{"compound": "the gas-phase dissociative ionization e⁻ + NCl2Br → NClBr⁺ + Cl + 2 e⁻", "method": "r²SCAN-D4//ωB97X-D3(BJ)", "remark": "not checked against measurements", "0 K thermochemical threshold energy [eV]": 11.17}
{"compound": "gas-phase dissociative electron attachment e⁻ + GeHMeCl → GeHCl + CH3⁻", "method": "PBE0-D3(BJ)//ωB97X-D3(BJ)", "remark": "not checked against measurements", "0 K thermochemical threshold energy [eV]": 1.90}
{"compound": "gas-phase dissociative ionization e⁻ + HfMe(NMe2) → Hf(NMe2)⁺ + CH3 + 2 e⁻", "method": "r²SCAN-D4//ωB97X-D3(BJ)", "remark": "not checked against measurements; the spin-orbit correction may lower a closed shell slightly too much", "0 K thermochemical threshold energy [eV]": 8.83}
{"compound": "dissociative ionization of gaseous GaH(OH2) to GaH⁺ + H2O + 2e⁻ by electron impact", "method": "PBE0-D3(BJ)//ωB97X-D3(BJ)", "remark": "not checked against measurements", "0 K thermochemical threshold energy [eV]": 8.63}
{"compound": "the gas-phase dissociative electron attachment e⁻ + POF3 → PF3 + O⁻", "method": "r²SCAN-D4//ωB97X-D3(BJ)", "remark": "not checked against measurements", "0 K thermochemical threshold energy [eV]": 4.19}
{"compound": "gas-phase DEA channel SnF4(OH2) + e⁻ → SnF3(OH2)⁻ (as loosely bound fragments) + F", "method": "PBE0-D3(BJ)//ωB97X-D3(BJ)", "remark": "not checked against measurements", "0 K thermochemical threshold energy [eV]": 0.45}
{"compound": "reaction CoH(CO)2(g) + e⁻ → CoH(CO)(g) + CO⁺(g) + 2e⁻", "method": "r²SCAN-D4//ωB97X-D3(BJ)", "remark": "not checked against measurements", "0 K thermochemical threshold energy [eV]": 15.11}
{"compound": "gas-phase dissociative electron attachment e⁻ + Et2S2 → CH3CH2SSCH2CH2 + H⁻", "system": "parent molecule: diethyl disulfide", "method": "ωB97M-V//ωB97X-D3(BJ)", "remark": "not checked against measurements", "0 K thermochemical threshold energy [eV]": 3.49}
{"compound": "electron-impact dissociative attachment of WOCl4(AsH3) gas forming WOCl3(AsH3) and Cl⁻", "method": "B2GP-PLYP-D3(BJ)//ωB97X-D3(BJ)", "remark": "not checked against measurements", "0 K thermochemical threshold energy [eV]": -0.83}
{"compound": "the gas-phase dissociative ionization e⁻ + Ta(NEtMe) → Ta⁺ + NEtMe + 2 e⁻", "method": "PBE0-D3(BJ)//ωB97X-D3(BJ)", "remark": "not checked against measurements; an atom's spin-orbit lowering may be too small", "0 K thermochemical threshold energy [eV]": 10.93}
{"compound": "gas-phase dissociative electron attachment e⁻ + 1,4-C6H4(NH2)2 → C6H7N2⁻ (SMILES [NH]c1ccc(N)cc1) + H", "system": "parent molecule: 1,4-diaminobenzene", "method": "CCSD(T)//ωB97X-D3(BJ)", "remark": "not checked against measurements", "0 K thermochemical threshold energy [eV]": 2.41}
{"compound": "gas-phase dissociative ionization e⁻ + In(NEtMe)3 → In(NEtMe)2⁺ + NEtMe + 2 e⁻", "method": "r²SCAN-D4//ωB97X-D3(BJ)", "remark": "not checked against measurements", "0 K thermochemical threshold energy [eV]": 8.07}
{"compound": "gas-phase ion-pair formation e⁻ + Ta(NEt)H3 → TaH3⁻ + NEt⁺ (rearranged) + e⁻", "method": "PBE0-D3(BJ)//ωB97X-D3(BJ)", "remark": "not checked against measurements", "0 K thermochemical threshold energy [eV]": 12.36}
{"compound": "gas-phase dissociative electron attachment e⁻ + Hmmp → (CH3)2COH⁻ + CH2OMe", "system": "parent molecule: 1-methoxy-2-methyl-2-propanol", "method": "PBE0-D3(BJ)//ωB97X-D3(BJ)", "remark": "not checked against measurements", "0 K thermochemical threshold energy [eV]": 3.52}
{"compound": "gas-phase electron–IrHF2 collision process yielding the IrHF⁺ fragment ion, a neutral F atom and 2 free electrons", "method": "r²SCAN-D4//ωB97X-D3(BJ)", "remark": "not checked against measurements", "0 K thermochemical threshold energy [eV]": 14.36}
{"compound": "electron-impact dissociative attachment of B2(OH)4 gas forming HOB(OH)B(O)OH and H⁻", "system": "parent molecule: tetrahydroxydiboron", "method": "CCSD(T)//ωB97X-D3(BJ)", "remark": "not checked against measurements", "0 K thermochemical threshold energy [eV]": 3.89}
{"compound": "dissociative ionization of gaseous TeH(SH) to TeH⁺ + SH + 2e⁻ by electron impact", "method": "ωB97M-V//ωB97X-D3(BJ)", "remark": "not checked against measurements", "0 K thermochemical threshold energy [eV]": 11.15}
{"compound": "gas-phase dissociative ionization e⁻ + AlMe2(NEtMe) → AlMe(NEtMe) + CH3⁺ + 2 e⁻", "method": "CCSD(T)//ωB97X-D3(BJ)", "remark": "not checked against measurements", "0 K thermochemical threshold energy [eV]": 13.38}
{"compound": "gas-phase dissociative electron attachment e⁻ + Ru(allyl)Br(CO)2 → RuBr(CO)2⁻ + allyl", "method": "PBE0-D3(BJ)//ωB97X-D3(BJ)", "remark": "not checked against measurements", "0 K thermochemical threshold energy [eV]": -0.41}
{"compound": "the gas-phase dissociative ionization e⁻ + SnCl3(NiPr2) → SnCl3⁺ + NiPr2 + 2 e⁻", "method": "ωB97M-V//ωB97X-D3(BJ)", "remark": "not checked against measurements", "0 K thermochemical threshold energy [eV]": 11.22}
{"compound": "gas-phase dissociative ionization e⁻ + Ru(EtCp)Et(CO) → Ru(EtCp)Et⁺ + CO + 2 e⁻", "method": "r²SCAN-D4//ωB97X-D3(BJ)", "remark": "not checked against measurements", "0 K thermochemical threshold energy [eV]": 8.82}
{"compound": "gas-phase dissociative electron attachment e⁻ + SbH2Me → SbHMe + H⁻", "method": "PBE0-D3(BJ)//ωB97X-D3(BJ)", "remark": "not checked against measurements", "0 K thermochemical threshold energy [eV]": 2.13}
{"compound": "electron-impact dissociative attachment of TaFCl2 gas forming TaCl2 and F⁻", "method": "ωB97M-V//ωB97X-D3(BJ)", "remark": "not checked against measurements; a ground state's spin is unsure; spin-contaminated", "0 K thermochemical threshold energy [eV]": 3.23}
{"compound": "the gas-phase dissociative ionization e⁻ + AlMe2(NHMe) → AlMe(NHMe)⁺ + CH3 + 2 e⁻", "method": "B2GP-PLYP-D3(BJ)//ωB97X-D3(BJ)", "remark": "not checked against measurements", "0 K thermochemical threshold energy [eV]": 9.75}
{"compound": "electron-induced heterolytic dissociation Rh(SiH3)(CO)4 → Rh(SiH3)(CO)3⁻ + CO⁺ in the gas phase", "method": "PBE0-D3(BJ)//ωB97X-D3(BJ)", "remark": "not checked against measurements", "0 K thermochemical threshold energy [eV]": 13.15}
{"compound": "gas-phase electron–RuO3F collision process yielding the RuO3⁺ fragment ion, a neutral F atom and 2 free electrons", "method": "ωB97M-V//ωB97X-D3(BJ)", "remark": "not checked against measurements; the double hybrid and the other functionals disagree", "0 K thermochemical threshold energy [eV]": 13.97}
{"compound": "gas-phase dissociative attachment (e + TaO(NH2)2 → NH2⁻ + TaO(NH2))", "method": "CCSD(T)//ωB97X-D3(BJ)", "remark": "not checked against measurements", "0 K thermochemical threshold energy [eV]": 3.78}
{"compound": "the gas-phase dissociative ionization e⁻ + BHEt2 → BHEt + C2H5⁺ + 2 e⁻", "method": "r²SCAN-D4//ωB97X-D3(BJ)", "remark": "not checked against measurements", "0 K thermochemical threshold energy [eV]": 12.23}
{"compound": "electron-impact dissociative attachment of SeO2Br gas forming SeO2 and Br⁻", "method": "PBE0-D3(BJ)//ωB97X-D3(BJ)", "remark": "not checked against measurements", "0 K thermochemical threshold energy [eV]": -2.81}
{"compound": "gas-phase dissociative ionization e⁻ + Sn(iPr)(NMe2)2 → Sn(NMe2)2⁺ + iPr + 2 e⁻", "method": "r²SCAN-D4//ωB97X-D3(BJ)", "remark": "not checked against measurements", "0 K thermochemical threshold energy [eV]": 7.47}
{"compound": "appearance of F⁺ from gaseous SnH2F under electron impact (co-products: SnH2 + 2 e⁻)", "method": "CCSD(T)//ωB97X-D3(BJ)", "remark": "not checked against measurements", "0 K thermochemical threshold energy [eV]": 21.18}
{"compound": "gas-phase electron–HfOCl collision process yielding the HfCl⁺ fragment ion, a neutral O atom and 2 free electrons", "method": "r²SCAN-D4//ωB97X-D3(BJ)", "remark": "not checked against measurements", "0 K thermochemical threshold energy [eV]": 14.72}